The (11-20) surface of MgPbSe2 (space group R3m) (8.0 Å film) was studied in DFT (r2SCAN), where its IP equals 5.00 eV.

The (100) surface of AgZn2AlSe4 (space group I-42m) (11.5 Å film) was studied in hybrid DFT (HSE06), where its IP equals 6.37 eV.